DFT results

According to LDA on r²SCAN+rVV10 geometries, the 6-cation-layer rutile (P42/mnm) GeO2(101) slab in vacuum (2×1 cell, with 5 HF taken up on each face per 46 Å² cell) (remark: not checked against measurements; some molecules are loosely bound and turn easily; sensitive to the arrangement of H) has an abs(E_vac(top face) − E_vac(bottom face)) of 0.51 eV. According to PBEsol on r²SCAN+rVV10 geometries, a free-standing (11-20) film of hexagonal La2O3, space group P-3m1, 8 cation layers thick (indexed on a 3.9 × 3.9 × 6.1 Å cell, with 4 H2O taken up on each face per 41 Å² cell) (remark: not checked against measurements; some molecules are loosely bound and turn easily; sensitive to the arrangement of H) has an abs(E_vac(top face) − E_vac(bottom face)) of 0.17 eV. According to PBEsol on r²SCAN+rVV10 geometries, an unsupported 8-cation-layer Hf0.5Zr0.5O2 (112) slab cleaved from the tetragonal P42/nmc phase (indexed on a 3.6 × 3.6 × 5.2 Å cell, Hf and Zr in alternate planes, with 5 H2O taken up on each face per 37 Å² cell) (remark: not checked against measurements; it may have no barrier to the lower form; some molecules are loosely bound and turn easily; sensitive to the arrangement of H; only metastable) has an abs(E_vac(top face) − E_vac(bottom face)) of 0.45 eV. According to r²SCAN+rVV10, a free-standing (011) film of 8 cation layers cut from monoclinic (P21/c) HfO2 (with 3 × (O added as a peroxide) on each face per 37 Å² cell) (remark: not checked against measurements) has an abs(E_vac(top face) − E_vac(bottom face)) of 0.01 eV.